DFT results

crystal  system  method  remark  result
4H-carborundum  complex formed by a vanadium substitutional on Si and a B substitutional on Si, lowest formation energy configuration for each q  HSE06  not checked against measurements  thermodynamic transition level ε(0/-1) relative to the valence band maximum at a hydrostatic volumetric strain of -1.5% 1.570 eV; thermodynamic transition level ε(0/-1) relative to the valence band maximum at a hydrostatic volumetric strain of +1.5% 1.479 eV; thermodynamic transition level ε(0/-1) relative to the valence band maximum under -2% biaxial strain in the (001) plane 1.576 eV; thermodynamic transition level ε(0/-1) relative to the valence band maximum under +2% biaxial strain in the (001) plane 1.304 eV; CTL (0/-1) from the valence band edge at -1% strain, [100] uniaxial loading, most favourable orientation 1.472 eV; CTL (0/-1) from the valence band edge at +1% strain, [100] uniaxial loading, most favourable orientation 1.459 eV
monoclinic hafnium(IV) oxide  Niᵢ, lowest formation energy configuration for each q  HSE06  the supercell may bias an open shell's anisotropy; not checked against measurements  thermodynamic transition level ε(+1/0) relative to the valence band maximum at a hydrostatic volumetric strain of -1.5% 4.559 eV; thermodynamic transition level ε(+1/0) relative to the valence band maximum at a hydrostatic volumetric strain of +1.5% 4.609 eV; thermodynamic transition level ε(+1/0) relative to the valence band maximum under -2% biaxial strain in the (001) plane 4.585 eV; thermodynamic transition level ε(+1/0) relative to the valence band maximum under +2% biaxial strain in the (001) plane 4.603 eV; defect level E(+1/0) − Ev, uniaxially stressed along [100] to -1% strain 4.536 eV; defect level E(+1/0) − Ev, uniaxially stressed along [100] to +1% strain 4.622 eV